Computed values

Task: estimate the ωB97X-D3(BJ) result for the gas-phase ligand exchange Ni(acac)2 + AlH(CH3)2 → NiH(acac) + Al(acac)(CH3)2 (acac: acetylacetonate).
Answer: r_Ni–H (new bond in product 1) 1.53 angstrom, Mayer bond order of the new Ni-H bond in the first product 0.98, partial atomic charge (Hirshfeld) on Ni in product 1 0.32 e, distance between the newly bonded Al and O atoms in the second product 1.85 angstrom, Mayer bond order of the new Al-O bond in the second product 1.34 and Hirshfeld partial charge q(Al) in the second product 0.50 e